Computed values

Task: estimate the DFT (r2SCAN) result for Al incorporated on the In sublattice (next to 3 Co, 3 Cu and 3 In) in Co1 Cu1 In2 (P6/mmm, no. 191) (1 in 18).
Answer: DOS within ~0.4 eV of EF 0.364 states/eV per atom, DOS spin polarization near EF -26.53 %, total spin moment ms of the cell 13.01 Bohr magnetons and maximum site-projected spin moment 1.638 Bohr magnetons

Q: What does DFT (r2SCAN) give for Bi substituting for Ag in SrAg3Se3 (R-3) (1 in 12)?
A: The substitution energy is -0.84 eV.

Q: What does hybrid DFT (HSE06) give for Ag8 Mg1 Sn2 (C2/m, no. 12)?
A: The theoretical band gap Eg is 0.00 eV.

Task: estimate the HISS result for Ni1 O4 Rb4(010) surface (C2/m, no. 12) (12.7 Å film).
Answer: magnetic moment 0.22 μB/atom

Task: estimate the r2SCAN+SOC result for the (100) surface of Ru3Rh (Imm2) (6.7 Å film).
Answer: electron work function 4.49 eV

Q: What does hybrid DFT (HSE06) give for Sc incorporated on the Ti sublattice in Co3 Cu1 Ta1 Ti1 (R3m, no. 160) (1 in 4)?
A: The DOS within ~0.4 eV of EF is 0.673 states/eV per atom.

Q: What does DFT (r2SCAN) give for Si incorporated on the Zn sublattice in ecandrewsite (ZnTiO3) (1 in 8) (remark: doubtful: it includes the strain energy of another functional's geometry)?
A: The substitution energy is 0.43 eV.

Q: What does DFT-PBEsol give for Ba1 Pt3(11-20) surface (R-3m, no. 166) (4.5 Å film)?
A: The theoretical band gap Eg is 0.00 eV.

Task: estimate the r2SCAN+SOC result for Mg incorporated on the Al sublattice (next to 4 Sb) in Al2 Ga1 P1 Sb2 (P3m1, no. 156) (1 in 18) (remark: doubtful: it includes the strain energy of another functional's geometry).
Answer: substitution energy 0.46 eV

Task: estimate the r2SCAN+rVV10 result for a neutral Mo-on-N antisite in ZrMo3C2N2 (C2/m) (32-atom cell).
Answer: DOS within ~0.4 eV of EF 0.316 states/eV per atom

Task: estimate the hybrid DFT (HSE06) result for H2 S1 Se1 Y2 (P-3m1, no. 164).
Answer: cell volume per atom 15.8 Å3/atom

Q: What does r2SCAN+D3(BJ)-ATM give for P substituting for N (site 3 of 3) in Ti5NbC3N3 (P3m1) (1 in 12)?
A: The substitution energy is 3.61 eV.

Q: What does vdW-DF-C09 give for wollastonite-type CaGeO3 (remark: doubtful: it includes the strain energy of another functional's geometry)?
A: The formation energy per atom is -2.42 eV/atom.
In experiments on it, the formation enthalpy is -1285.3 kJ/mol (triclinic, 298 K).

Task: estimate the PBE0 result for Cu incorporated on the Zn sublattice in Ca2 N2 Zn1 (I4/mmm, no. 139) (1 in 5) (remark: doubtful: a missing or small moment may come from starting with too little spin, or none).
Answer: total spin moment ms of the cell 0.000 Bohr magnetons and maximum site-projected spin moment 0.000 Bohr magnetons

Task: estimate the PET-OMAD-S (machine-learned potential) result for Cu1 K2 Na2 Pd1 S4 (Cm, no. 8).
Answer: transverse sound velocity vt of the polycrystalline aggregate 2.335 km/s and elastic-constant Debye temperature TD 277.8 K

Q: What does DFT (r2SCAN) give for a neutral Pd vacancy defect in Ba1 Ge2 Pd1 (R-3m, no. 166) (52-atom cell)?
A: The DOS within ~0.4 eV of EF is 0.315 states/eV per atom.

Q: What does DFT (r2SCAN) give for a neutral Sc-on-Al antisite in Sc3RuAl2 (P4/mmm) (24-atom cell, from the pure elements)?
A: The defect formation enthalpy ΔHf is 1.63 eV.

Q: What does hybrid DFT (HSE06) give for F6 Fe1 La1(001) surface (Fm-3m, no. 225) (8.5 Å film)?
A: The maximum site-projected spin moment is 4.126 Bohr magnetons.

Task: estimate the r2SCAN+rVV10 result for a freestanding sheet of Mo2 S6 Ti1 (Cm, no. 8) (1 layer).
Answer: ionization potential 6.37 eV

Task: estimate the SG4 result for a neutral In vacancy defect (site 2 of 2) in Cu1 In4 Pd15 (P4/mmm, no. 123) (40-atom cell).
Answer: DOS within ~0.4 eV of EF 0.912 states/eV per atom

Q: What does DFT-PBEsol give for Cd4 Ge1 Pt4 Si3 (Pm, no. 6)?
A: The DOS within ~0.4 eV of EF is 0.311 states/eV per atom and the formation energy referenced to the Pnma phases of CdPtSi and CdPtGe is -0.169 meV/atom.

Task: estimate the hybrid DFT (HSE06) result for Co1 Ni2 Si3 V3(11-20) surface (P3m1, no. 156) (5.6 Å film).
Answer: DOS within ~0.2 eV of EF 0.441 states/eV per atom

Q: What does PBEsol+DMFT give for Co1 Ni5 (P2/m, no. 10)?
A: The theoretical band gap Eg is 0.00 eV.

Q: What does DFT-PBEsol give for C2 Co6 Ga1 Mg1 (Fm-3m, no. 225)?
A: The DOS within ~0.4 eV of EF is 0.838 states/eV per atom, the DOS spin polarization near EF is -11.52 % and the maximum site-projected spin moment is 0.177 Bohr magnetons.